DFT results

compound  space group  functional  electron effective mass [m_e]
Ga3AlBAs5  R3m  HSE  0.12
GeSc2Te4  I-4m2  GAM  0.56
SnZn5SeTe5  Cm  GGA-PBEsol  0.25
C5FeO5  C2/c  rVV10  4.64